Simulation summary

1. AlGaNP [R3m]: PET-MAD-S 1.6 (machine-learned potential) formation energy -0.51 eV per atom
2. WTa2Ge6 [C222]: LDA formation energy -0.21 eV per atom
3. cubic AlBiO3: LDA formation energy -2.50 eV per atom
4. LaScO3 (lanthanum scandium oxide) [P21/m]: GGA-PBE (remark: doubtful: it includes the strain energy of another functional's geometry) formation energy -3.46 eV per atom
5. Al2ScInO6 [P21/c]: GGA-PBEsol formation energy -2.66 eV per atom
6. Sn2Si3CGe4 [Imm2]: SCAN (remark: doubtful: it includes the strain energy of another functional's geometry) formation energy 0.31 eV per atom
7. BiAuLi2 [Fm-3m]: RPBE formation energy -0.43 eV per atom
8. MgHgSe2 [P-4m2]: PET-OMAD-S (machine-learned potential) formation energy -0.70 eV per atom